Computed values

Pd2Pb3 (P63/mmc) / r²SCAN, from the optical spectrum / ωp,intra 5.98 eV
NbAg₄S₂ (P321) / r²SCAN+rVV10, from the optical spectrum / ωp,intra 3.36 eV
NbAsS (Immm) / r²SCAN, from the optical spectrum / ωp,intra 3.36 eV
RhAlSi (Pnma) / r²SCAN, from the optical spectrum / ωp,intra 3.65 eV